Calculated properties

CsCl-type RbBr (Pm-3m) by rSCAN → formation energy -2.03 eV/atom; vs measured: RbBr (cubic, Fm-3m): formation enthalpy = -394.6 kJ/mol, or -2.045 eV/atom (298 K)
zinc silicon diphosphide (ZnSiP₂) (P3m1) by DFT (PBEsol) → formation energy -0.13 eV/atom; vs measured: ZnSiP2 (I-42d): formation enthalpy = -123.9 kJ/mol